DFT results

MACE-MPA-0+D3(BJ) (machine-learned potential) gives a neutral As-on-Ga antisite in GaAl2P2As (space group P3m1) (24-atom cell, from the pure elements) a formation energy of 1.64 eV.
LDA predicts that a neutral interstitial Cu atom in AlAs (space group I-4m2, tetragonal) (in-plane strain: +1.5% biaxial, plane: (001), cell size: 32 atoms, μ_As at the As-rich limit) (remark: doubtful: it includes the strain energy of another functional's geometry) has a formation energy of 1.84 eV.